Computed values

[PBE+D3(BJ)] S1 Se1 Zr1 in P3m1: ρ_calc = 4.851 g cm⁻³, average nearest-neighbour interatomic distance = 2.598 Å, unit-cell edge length a = 3.685 Å, c = 5.887 Å, average Zr-site bond length (6 nearest neighbors) = 2.622 Å
[DFT-PBE] Li1 Na1 Nb1 O6 Ta1 in R3: ρ_calc = 5.682 g cm⁻³, average nearest-neighbour interatomic distance = 1.983 Å, unit-cell edge length a = 5.389 Å, c = 13.94 Å, average Na-site bond length (12 nearest neighbors) = 2.793 Å
[DFT-PBE] barium bismuth antimonide Ba4BiSb in Cmmm: ρ_calc = 5.355 g cm⁻³, average nearest-neighbour interatomic distance = 3.603 Å, unit-cell edge length a = 7.549 Å, unit cell dimension b = 19.16 Å, c = 7.549 Å
[DFT-PBEsol] FeNiSbBr in P3m1: ρ_calc = 7.560 g cm⁻³, average nearest-neighbour interatomic distance = 2.562 Å, unit-cell edge length a = 3.863 Å, c = 5.374 Å, average Sb-site bond length (6 nearest neighbors) = 2.577 Å
[DFT-PBEsol] Hg3Cd4SeTe6 in Cm: ρ_calc = 6.716 g cm⁻³, average nearest-neighbour interatomic distance = 2.768 Å, unit-cell edge length a = 15.12 Å, unit cell dimension b = 4.564 Å, c = 13.65 Å, β angle of the conventional unit cell = 95.66 deg
[rev-vdW-DF2] C5 Ge3 Hf2 Si6 in P3m1: ρ_calc = 5.734 g cm⁻³, average nearest-neighbour interatomic distance = 2.054 Å, unit-cell edge length a = 3.257 Å, c = 25.33 Å, mean first-shell distance at the Hf site = 2.071 Å
[r2SCAN+rVV10] HfPtS4 in C2/m: ρ_calc = 6.635 g cm⁻³, average nearest-neighbour interatomic distance = 2.439 Å, unit-cell edge length a = 12.89 Å, unit cell dimension b = 3.583 Å, c = 5.960 Å, β angle of the conventional unit cell = 114.1 deg
[DFT-PBEsol] cesium tin tungsten chloride Cs4SnWCl12 in P4/mmm: ρ_calc = 3.901 g cm⁻³, average nearest-neighbour interatomic distance = 2.678 Å, unit-cell edge length a = 7.226 Å, c = 10.27 Å, average W-site bond length (6 nearest neighbors) = 2.364 Å
[DFT-PBEsol] HfZr3S8 in I-42m: ρ_calc = 4.885 g cm⁻³, average nearest-neighbour interatomic distance = 2.502 Å, unit-cell edge length a = 6.171 Å, c = 12.65 Å, average S-site bond length (2 nearest neighbors) = 2.533 Å
[DFT-PBEsol] indium tin bromide InSnBr3 in Pnma: ρ_calc = 4.974 g cm⁻³, average nearest-neighbour interatomic distance = 2.940 Å, unit-cell edge length a = 9.144 Å, unit cell dimension b = 4.375 Å, c = 15.79 Å, average Sn-site bond length (6 nearest neighbors) = 2.978 Å
[DFT-PBE] rubidium sodium gold sulfide RbNaAu6S4 in Cm: ρ_calc = 7.154 g cm⁻³, average nearest-neighbour interatomic distance = 2.466 Å, unit-cell edge length a = 18.83 Å, unit cell dimension b = 4.449 Å, c = 8.533 Å, β angle of the conventional unit cell = 112.9 deg
[DFT-PBEsol] Ag2As2S3Te3 in Cm: ρ_calc = 5.689 g cm⁻³, average nearest-neighbour interatomic distance = 2.416 Å, unit-cell edge length a = 11.62 Å, unit cell dimension b = 7.580 Å, c = 6.456 Å, β angle of the conventional unit cell = 119.9 deg
[DFT-PBEsol] indium scandium aluminum oxide In2ScAlO6 in P-6m2: ρ_calc = 5.574 g cm⁻³, average nearest-neighbour interatomic distance = 2.001 Å, unit-cell edge length a = 3.358 Å, c = 12.13 Å, average In-site bond length (6 nearest neighbors) = 2.203 Å
[DFT-PBE] SnCoH3 in Cmcm: ρ_calc = 5.412 g cm⁻³, average nearest-neighbour interatomic distance = 1.477 Å, unit-cell edge length a = 3.281 Å, unit cell dimension b = 14.13 Å, c = 4.783 Å, average Sn-site bond length (9 nearest neighbors) = 2.638 Å
[PBE+D3(BJ)] ordered Hf0.6Ti0.4Te2 in P-3m1: ρ_calc = 7.833 g cm⁻³, average nearest-neighbour interatomic distance = 2.821 Å, unit-cell edge length a = 3.802 Å, c = 32.29 Å, average Ti-site bond length (6 nearest neighbors) = 2.765 Å
[DFT-PBE] Ge1 O4 Ti1 in Cmmm: ρ_calc = 4.974 g cm⁻³, average nearest-neighbour interatomic distance = 1.931 Å, unit-cell edge length a = 6.477 Å, unit cell dimension b = 6.510 Å, c = 2.922 Å, average Ti-site bond length (6 nearest neighbors) = 1.969 Å
[DFT-PBE] B1 Ga2 In3 N6 in P3m1: ρ_calc = 6.175 g cm⁻³, average nearest-neighbour interatomic distance = 1.929 Å, unit-cell edge length a = 3.321 Å, c = 16.30 Å, average B-site bond length (4 nearest neighbors) = 1.860 Å
[DFT-PBEsol] Ni6BAs2 in P-62m: ρ_calc = 8.818 g cm⁻³, average nearest-neighbour interatomic distance = 2.218 Å, unit-cell edge length a = 6.015 Å, c = 3.082 Å, average As-site bond length (9 nearest neighbors) = 2.400 Å
[rev-vdW-DF2] ordered ReSe0.25Te1.75 in P3m1: ρ_calc = 9.422 g cm⁻³, average nearest-neighbour interatomic distance = 2.675 Å, unit-cell edge length a = 3.631 Å, c = 26.50 Å, average Re-site bond length (6 nearest neighbors) = 2.682 Å
[DFT (LDA)] ordered CsCl0.5I0.5 in R-3m: ρ_calc = 3.989 g cm⁻³, average nearest-neighbour interatomic distance = 3.478 Å, unit-cell edge length a = 4.990 Å, c = 24.79 Å, average Cs-site bond length (6 nearest neighbors) = 3.551 Å
[DFT-PBEsol] Cs2AgBiF6 in Fm-3m: ρ_calc = 5.726 g cm⁻³, average nearest-neighbour interatomic distance = 2.476 Å, unit-cell edge length a = 9.314 Å, average Ag-site bond length (6 nearest neighbors) = 2.404 Å
[DFT-PBE] Ti-W-Ru-Pt compound TiWRuPt in P4mm: ρ_calc = 14.03 g cm⁻³, average nearest-neighbour interatomic distance = 2.601 Å, unit-cell edge length a = 3.235 Å, c = 5.969 Å, average Pt-site bond length (14 nearest neighbors) = 2.926 Å
[rev-vdW-DF2] ordered WSe0.5Te1.5 in P-3m1: ρ_calc = 9.493 g cm⁻³, average nearest-neighbour interatomic distance = 2.677 Å, unit-cell edge length a = 3.476 Å, c = 27.73 Å
[DFT (LDA)] zinc blende WC: ρ_calc = 12.96 g cm⁻³, average nearest-neighbour interatomic distance = 2.012 Å, unit-cell edge length a = 4.647 Å, average W-site bond length (4 nearest neighbors) = 2.012 Å [experiment: WC (P-6m2): density = 15.8 g/cm³ (ceramic, sintered)]
[DFT-PBE] Cd1 Pb1 Se1 Te1 in R3m: ρ_calc = 7.468 g cm⁻³, average nearest-neighbour interatomic distance = 3.007 Å, unit-cell edge length a = 4.363 Å, c = 21.29 Å, average Cd-site bond length (6 nearest neighbors) = 2.993 Å
[DFT-PBE] TaVCN in Cm: ρ_calc = 10.49 g cm⁻³, average nearest-neighbour interatomic distance = 2.129 Å, unit-cell edge length a = 7.454 Å, unit cell dimension b = 2.920 Å, c = 5.037 Å, β angle of the conventional unit cell = 131.9 deg
[rev-vdW-DF2] Se1 Te1 W1 in P-6m2, P-6m2 order with 7% unlike pairs: ρ_calc = 9.426 g cm⁻³, average nearest-neighbour interatomic distance = 2.630 Å, unit-cell edge length a = 3.416 Å, c = 27.22 Å
[DFT-PBEsol] cubic SrHfO3 in Pm-3m: ρ_calc = 7.591 g cm⁻³, unit-cell edge length a = 4.096 Å [experiment: a = 4.08 Å (perovskite, cubic perovskite cell); SrHfO3 (perovskite): density = 7.74 g/cm³ (from unit-cell volume)]
[DFT-r2SCAN] Li2CdGe in P-6m2: ρ_calc = 4.425 g cm⁻³, average nearest-neighbour interatomic distance = 2.489 Å, unit-cell edge length a = 4.232 Å, c = 4.814 Å, average Ge-site bond length (6 nearest neighbors) = 2.691 Å
[DFT-PBEsol] Sr-Pt-Zn compound Sr2Pt5Zn5 in Amm2: ρ_calc = 11.43 g cm⁻³, average nearest-neighbour interatomic distance = 2.642 Å, unit-cell edge length a = 8.687 Å, unit cell dimension b = 5.518 Å, c = 8.960 Å, mean first-shell distance at the Zn site = 2.775 Å
[DFT-PBEsol] GaNbO2Se2 in Cmmm: ρ_calc = 6.005 g cm⁻³, average nearest-neighbour interatomic distance = 2.200 Å, unit-cell edge length a = 6.841 Å, unit cell dimension b = 8.683 Å, c = 3.282 Å, average Ga-site bond length (2 nearest neighbors) = 2.197 Å
[DFT (LDA)] cubic BaTiO3 in Pm-3m: ρ_calc = 6.274 g cm⁻³, average nearest-neighbour interatomic distance = 2.140 Å, unit-cell edge length a = 3.952 Å, average Ti-site bond length (6 nearest neighbors) = 1.976 Å [experiment: density = 6.02 g/cm³ (cubic), a = 4.01 Å (cubic perovskite, just above 120 C)]